Simulation summary

Cu2Pd7Ni [Amm2] / PBEsol / energy of mixing from Pd4Cu and Ni4Cu in the I4/mmm structure 9.172 meV/atom / Poisson's ratio (Hill average) 0.358 / longitudinal speed of sound in a polycrystal 4.948 km/s / transverse speed of sound in a polycrystal 2.326 km/s / elastic Debye temperature 326.6 K